compound; system; theory; remark; basal-plane static dielectric constant at fixed strain; κ_33 (static, fixed strain)
wurtzite GaN doped with 4.17% B on the cation sites; stress-free, one quasi-random Ga46B2N48 cell; r2SCAN; not checked against measurements; 9.74; 10.73
wurtzite GaN with Sc on 66.7% of the cation sites; stress-free, one quasi-random Sc32Ga16N48 cell; r2SCAN; not checked against measurements; 12.09; 35.15